Computed values

HfZr2IrAu2Al3 [Amm2, No. 38], (100) slab, HfZr2Ir-terminated, with Au2Al3 beneath by r²SCAN → WF 4.31 eV